According to optB88-vdW//rev-vdW-DF2, Al(acac) adsorbed on Ru(10-15) (acac: acetylacetonate) (remark: the same calculation in rev-vdW-DF2 missed its lab check) has a formation energy ΔE_f with respect to solid aluminum and gaseous CH4, H2O and H2 of 0.47 eV.